With r2SCAN+rVV10, we obtain for amorphous SiN0.111 (ρ = 2.432 g/cm³) (remark: a learned potential made the glass) a Young's modulus of 127.300 GPa, a mean bond length of 2.262 Å, an E_form of 0.083 eV per atom and a p of 0.561 GPa.